At the LDA on r²SCAN+rVV10 geometries level, an unsupported (-111) nanosheet comprising 6 cationic layers of m-Hf0.5Zr0.5O2 (P21/c) (Hf and Zr in alternate planes, with 2 H2O taken up on each face, doped with 2 La for Hf and 1 O vacancy per 44 Å² cell, dopants in the second cation layer at the face with the higher vacuum level before doping) (remark: not checked against measurements) shows a La dissolution energy from hexagonal-phase La2O3, with monoclinic HfO2 as by-product of 0.564 eV per La.

At the r²SCAN+rVV10 level, a free-standing (001) film of 6 cation layers cut from polar orthorhombic (Pca21) ZrO2 (polar axis c, 1×2 cell, with 2 × (OH⁻ added on the positive face and H⁺ added on the negative face), doped with 1 La for Zr and 1 interstitial H per 53 Å² cell, dopants in the middle layers) (remark: not checked against measurements; includes a rearrangement of a face) shows a solution energy with chemical potentials set by H2O, hexagonal La2O3 and monoclinic ZrO2 of -0.152 eV per La.

At the r²SCAN on r²SCAN+rVV10 geometries level, a free-standing (111) slab of polar orthorhombic (Pca21) HfO2 with 6 cation layers (polarization along c, 1 OH⁻ added on the face P points toward and 1 H⁺ on the face it points away from, 2 La replacing Hf with 1 O vacancy per 45 Å² cell, dopants in the first cation layer of the face P points toward) (remark: not checked against measurements) shows a La dissolution energy from hexagonal-phase La2O3, with monoclinic HfO2 as by-product of -1.065 eV per La.

At the PBEsol on r²SCAN+rVV10 geometries level, a freestanding rutile-type TiO2 (P42/mnm) nanosheet with (110) faces and a thickness of 6 cation layers (dopants in the second cation layer: 2 La for Ti and 1 O vacancy in a bare 2×1 cell of 38 Å²) (remark: not checked against measurements) shows a solution energy (taking up hexagonal La2O3 and giving off rutile TiO2) of 0.361 eV per La and a change in the vacuum level difference across the slab relative to the undoped slab (surface closer to the dopants minus surface farther away) of 0.06 eV.